Computed values

HSE06, on r2SCAN+rVV10's cells predicts that LiScS2 (R-3m) has a HSE06 band gap change under 1% in-plane tensile strain of 100 meV. HSE06, on r2SCAN+rVV10's cells predicts that cubic lithium zinc antimonide has a HSE06 band gap change under 1% in-plane tensile strain of -114 meV.